Computed values

## Ca2TaNb3Ru6 (No. 107)
AM05 results
theoretical band gap: 0.00 eV

## Nb4WGe3(101) slab (No. 140), 11.4 Å thick
r²SCAN results
work function: 4.09 eV